Computed values

| Formula | Space group | Theory | Formation energy referenced to the Cmmm phases of ZrTiO4 and ZrHfO4 [meV per atom] |
|---|---|---|---|
| HfO8TiZr2 | Immm | LDA | 2.465 |